DFT results

Calculations on the Si2Cl6* → SiCl2SiCl3* + Cl* step on the Ni-terminated δ-Ni2Si(100) slab (axes b < a < c) with harmonic transition-state theory on optB88-vdW//rev-vdW-DF2 (remark: the same calculation in rev-vdW-DF2 missed its lab check on barriers; the saddle is mainly another motion than the bond's breaking) yield a log10 of the rate constant of the forward reaction in s⁻¹ at 200 °C of 9.1, a log10 of the rate constant of the forward reaction in s⁻¹ at 300 °C of 9.6, a log10 of the rate constant of the forward reaction in s⁻¹ at 400 °C of 10.0 and a common logarithm of the reaction probability per molecule striking the surface from the gas at 300 °C of 0.0.
With r2SCAN+rVV10, we obtain for calcium- and silicon-codoped wurtzite AlN, with 8.33% and 8.33% of cation sites occupied, respectively ((0001) film at 0% biaxial strain, one quasi-random Al40Ca4Si4N48 cell) (remark: the same calculation in HSE06 missed its lab check) a calculated bandgap (counting any defect levels) of 3.60 eV.